At the r²SCAN+U level, B4 Fe3 Nd1 O12 (R32) shows a ⟨V_Bader⟩(Nd) of 16.4 Å3, a ⟨V_Bader⟩(Fe) of 7.6 Å3, a ⟨V_Bader⟩(B) of 1.5 Å3 and a ⟨V_Bader⟩(O) of 13.2 Å3.
At the r2SCAN level, Hf1 Y1 Zn17 (R3m) shows a ⟨V_Bader⟩(Y) of 16.0 Å3, a ⟨V_Bader⟩(Hf) of 17.1 Å3 and a ⟨V_Bader⟩(Zn) of 14.8 Å3.
According to r2SCAN, Nb2 Ta5 Ti1 (I4/mmm) has a ⟨V_Bader⟩(Ti) of 11.4 Å3, a ⟨V_Bader⟩(Ta) of 19.4 Å3 and a ⟨V_Bader⟩(Nb) of 17.3 Å3.
According to r2SCAN, As2 Co2 Y1 (I4/mmm) has a ⟨V_Bader⟩(Y) of 15.1 Å3, a ⟨V_Bader⟩(Co) of 12.6 Å3 and a ⟨V_Bader⟩(As) of 19.1 Å3.
At the r2SCAN level, Mg1 Pt2 Sn3 Sr2 (Cm) shows a ⟨V_Bader⟩(Sr) of 19.9 Å3, a ⟨V_Bader⟩(Mg) of 8.6 Å3, a ⟨V_Bader⟩(Pt) of 31.4 Å3 and a ⟨V_Bader⟩(Sn) of 28.5 Å3.
At the r2SCAN level, Cu1 Ga2 Si1 Sr1 (Imm2) shows a ⟨V_Bader⟩(Sr) of 18.0 Å3, a ⟨V_Bader⟩(Cu) of 16.6 Å3, a ⟨V_Bader⟩(Ga) of 19.0 Å3 and a ⟨V_Bader⟩(Si) of 21.7 Å3.
At the r²SCAN+U level, As1 Ca2 Ni1 O6 (P2₁/m) shows a ⟨V_Bader⟩(Ca) of 10.9 Å3, a ⟨V_Bader⟩(Ni) of 7.8 Å3, a ⟨V_Bader⟩(As) of 5.9 Å3 and a ⟨V_Bader⟩(O) of 11.7 Å3.
According to r2SCAN, K1 Mo2 O8 Sc1 (P3̄m1) has a ⟨V_Bader⟩(K) of 19.7 Å3, a ⟨V_Bader⟩(Sc) of 8.4 Å3, a ⟨V_Bader⟩(Mo) of 11.4 Å3 and a ⟨V_Bader⟩(O) of 18.7 Å3.
According to r2SCAN, C2 S2 Sc1 Y3 (P3m1) has a ⟨V_Bader⟩(Y) of 14.1 Å3, a ⟨V_Bader⟩(Sc) of 10.4 Å3, a ⟨V_Bader⟩(C) of 20.3 Å3 and a ⟨V_Bader⟩(S) of 26.3 Å3.
According to r2SCAN, Ca1 Ge2 Ni1 Zn1 (I4̄m2) has a ⟨V_Bader⟩(Ca) of 13.5 Å3, a ⟨V_Bader⟩(Ni) of 15.6 Å3, a ⟨V_Bader⟩(Zn) of 14.6 Å3 and a ⟨V_Bader⟩(Ge) of 21.5 Å3.
According to r2SCAN, Al2 Pd7 Zr1 (I4/mmm) has a ⟨V_Bader⟩(Zr) of 12.6 Å3, a ⟨V_Bader⟩(Pd) of 19.5 Å3 and a ⟨V_Bader⟩(Al) of 5.7 Å3.
According to r2SCAN, Ag8 In2 Sn1 (C2/m) has a ⟨V_Bader⟩(Ag) of 18.4 Å3, a ⟨V_Bader⟩(In) of 19.1 Å3 and a ⟨V_Bader⟩(Sn) of 20.7 Å3.
According to r2SCAN, Ce1 Ir1 Sb1 (Pnma) has a ⟨V_Bader⟩(Ce) of 20.1 Å3, a ⟨V_Bader⟩(Ir) of 24.8 Å3 and a ⟨V_Bader⟩(Sb) of 22.3 Å3.
According to r2SCAN, Ba3 O13 P4 (P1̄) has a ⟨V_Bader⟩(Ba) of 24.5 Å3, a ⟨V_Bader⟩(P) of 2.9 Å3 and a ⟨V_Bader⟩(O) of 16.7 Å3.
At the r²SCAN+U level, Ba2AmMoO6 (C2/m) shows a ⟨V_Bader⟩(Ba) of 23.1 Å3, a ⟨V_Bader⟩(Am) of 16.3 Å3, a ⟨V_Bader⟩(Mo) of 9.5 Å3 and a ⟨V_Bader⟩(O) of 13.6 Å3.
According to r2SCAN, K1 Mo1 O6 Ta1 (P3) has a ⟨V_Bader⟩(K) of 20.6 Å3, a ⟨V_Bader⟩(Ta) of 9.6 Å3, a ⟨V_Bader⟩(Mo) of 8.8 Å3 and a ⟨V_Bader⟩(O) of 16.5 Å3.